[transition-state theory on optB88-vdW//r²SCAN+rVV10 (no better than guessing on published processes)] bare Ru(0001) versus amorphous SiO2 with 4.1 OH per nm², initial uptake of bis(N,N'-diisopropylacetamidinato)cobalt with no inhibitor, precursor at 10 Pa (remark: r2SCAN+rVV10 missed its lab check on sticking probabilities; first steps on ideal surfaces, not a film's selectivity; one patch of a glass that a learned potential made; the slab has a lower form; this approach missed its lab check on selectivity; uptake on Ru(0001) may be too high; uptake on SiO2 is rough): log10 of the uptake rate on Ru(0001) over that on SiO2 (150 °C) = 0.0, log10 of the uptake rate on Ru(0001) over that on SiO2 (250 °C) = 0.8, log10 of the uptake rate on Ru(0001) over that on SiO2 (350 °C) = 2.4